DFT (r2SCAN) run on amorphous InGaZnO4 (cooled at 270 K/ps), In atom (bonded to 5 O at 2.04 to 2.22 Å), defect-free, quenched sample 1 (remark: such values missed their lab check, which had only other elements; a learned potential made the glass) finished: ¹¹⁵In NQCC (C_Q) = -215 MHz, asymmetry parameter of the nuclear quadrupole interaction = 0.30
LAK on r2SCAN geometries run on amorphous In-Ga-Zn oxide (In:Ga:Zn = 10:1:1), In atom (bonded to 6 O; 2.84 Å from the defect) at interstitial H (charge -1; as a hydroxyl; nearest metals In at 2.6 Å, Ga at 2.7 Å, In at 2.7 Å, In at 2.7 Å and In at 2.8 Å) (remark: such values missed their lab check, which had only other elements; a learned potential made the glass; it may ionize in a larger cell; metals trap two of the electrons, and in HSE06 such forms are almost never as stable as charge +1) finished: ¹¹⁵In NQCC (C_Q) = 226 MHz